Computed values

Pb2AlNbO6 (space group P4/mmm, no. 123)
functional: DFT-r2SCAN
length of lattice vector a: 3.954 Å
c-axis length: 7.824 Å
calculated density: 8.559 g/cm^3
nearest-neighbor distance averaged over all atoms: 2.087 Å

anti-K2NiF4-type Ca4Sb2O
functional: HSEsol
calculated band-gap energy: 1.5 eV